C on O's site next to interstitial H in HfO2 in Pca21 (charge 0, spin 1/2, on the O site with 3 Hf at a mean 2.10 Å, about C1 symmetry, nucleus: O with 3 Hf at 2.04 to 2.19 Å, 2.62 Å from the atom with the most spin) was studied in r2SCAN on HSE06 geometries (remark: this charge is never the stable one; the electron may be partly the host's own), where its e²qQ/h for ¹⁷O equals 1.33 MHz and its N↑ − N↓ in the atom's Voronoi cell equals 0.059 electrons.

Within r2SCAN on HSE06 geometries, the Hf_{Zr}–Ta_{Zr} pair in monoclinic zirconium oxide (charge 0, spin 1/2, about C1 symmetry, nucleus: O with 1 Ta at 2.01 Å and 2 Zr at 2.10 to 2.16 Å, 2.01 Å from the atom with the most spin) is found to have an e²qQ/h for ¹⁷O of -1.37 MHz and a N↑ − N↓ in the atom's Voronoi cell of 0.023 electrons.